Computed values

Task: estimate the r²SCAN+rVV10 result for the reaction Si-Si + HCl → Si-Cl + H-Si of one molecule with one Si-Si bond in a-SiC:H with 42 at.% H (modeled as Si₄₀C₄₄H₆₀) (at one 2.28 Å bond picked for a low transition state, with the attacked Si bonded to 2 C and 2 Si, and the leaving Si to 3 C and 1 Si at angles of 103°, 112° and 117° to the bond, in the product) (remark: the glass is a bond-switching model; other bonds change too).
Answer: attacked silicon to leaving silicon distance 2.83 Å, Si···Cl separation of the attacked centre and the guest molecule's Cl 2.67 Å, distance d(Cl–H) between the molecule's Cl and the H being transferred 2.45 Å and Si(leaving)–H(transferred) distance 1.55 Å

Task: estimate the r²SCAN+rVV10 result for the reaction Si-Si + HF → Si-F + H-Si of one molecule with one Si-Si bond in a-SiO_x with x = 1.75 (simulation cell: Si₄₀O₇₀) (at one 2.37 Å bond picked for a low transition state, with the attacked Si bonded to 3 O and 1 Si, and the leaving Si to 3 O and 1 Si at angles of 107°, 110° and 112° to the bond, in the product) (remark: the glass is a bond-switching model).
Answer: attacked silicon to leaving silicon distance 3.61 Å, Si···F separation of the attacked centre and the guest molecule's F 1.60 Å, distance d(F–H) between the molecule's F and the H being transferred 2.30 Å and Si(leaving)–H(transferred) distance 1.45 Å

Q: What does r²SCAN+rVV10 give for the reaction Si-Si + H2O → Si-OH + H-Si of one molecule with one Si-Si bond in amorphous hydrogenated silicon-rich nitride (SiN:H) with 13 atomic percent hydrogen (simulation cell Si₅₂N₅₆H₁₆) (at one 2.58 Å bond picked as typical, with the attacked Si bonded to 3 N and 1 Si, and the leaving Si to 3 N and 1 Si at angles of 100°, 117° and 123° to the bond, in the product) (remark: the glass is a bond-switching model; other bonds change too)?
A: The attacked silicon to leaving silicon distance is 3.71 Å, the Si···O separation of the attacked centre and the guest molecule's O is 1.72 Å, the distance d(O–H) between the molecule's O and the H being transferred is 1.88 Å and the Si(leaving)–H(transferred) distance is 1.42 Å.

Task: estimate the r²SCAN+rVV10 result for the reaction Si-Si + HF → Si-F + H-Si of one molecule with one Si-Si bond in a-SiO_x with x = 1.5 (simulation cell: Si₄₄O₆₆) (at one 2.42 Å bond picked for a low transition state, with the attacked Si bonded to 2 O and 2 Si, and the leaving Si to 2 O and 2 Si at angles of 101°, 105° and 125° to the bond, in the product) (remark: the glass is a bond-switching model).
Answer: attacked silicon to leaving silicon distance 3.70 Å, Si···F separation of the attacked centre and the guest molecule's F 1.63 Å, distance d(F–H) between the molecule's F and the H being transferred 2.40 Å and Si(leaving)–H(transferred) distance 1.48 Å